{"formula": "underdense amorphous InGaZnO₄ of density 4.75 g/cm³", "case": "In atom (with a share of the trapped electrons; neighbours O at 2.11, 2.16, 2.37 and 2.44 Å; nearest metal Zn at 2.63 Å; 4.04 Å from the defect) at an O vacancy holding one H (charge -1; as H on metal; the missing O was bonded to 1 In and 3 Zn; nearest metals Zn at 1.7 Å, In at 2.0 Å, Zn at 2.3 Å, Zn at 3.1 Å and Zn at 3.2 Å)", "xc": "r2SCAN", "remark": "such values missed their lab check, which had only other elements; a learned potential made the glass; it may ionize in a larger cell; metals trap two of the electrons, and in HSE06 such forms are almost never as stable as charge +1", "¹¹⁵In quadrupole coupling C_Q (eQV_zz/h) [MHz]": -339, "asymmetry parameter η of the electric field gradient tensor": 0.51}
{"formula": "amorphous indium gallium zinc oxide with an atomic ratio of In:Ga:Zn = 3:1:2", "case": "In atom (bonded to 5 O at 2.09 to 2.31 Å), pristine, quenched model 2", "xc": "r2SCAN", "remark": "such values missed their lab check, which had only other elements; a learned potential made the glass", "¹¹⁵In quadrupole coupling C_Q (eQV_zz/h) [MHz]": -207, "asymmetry parameter η of the electric field gradient tensor": 0.62}